Simulation summary

A Mn(i) center in YAl3N4 (Cm, no. 8) (chemically ordered alloy) was studied in HSE06 hybrid DFT (remark: this charge state isn't settled), where its d_min(Mn–N), q = +4 equals 1.86 angstrom, its d_min(Mn–N), q = +3 equals 1.90 angstrom, its d_min(Mn–N), q = +2 equals 1.99 angstrom, its d_min(Mn–N), q = +1 equals 1.86 angstrom, its d_min(Mn–N), q = 0 equals 1.90 angstrom and its d_min(Mn–N), q = -2 equals 2.21 angstrom.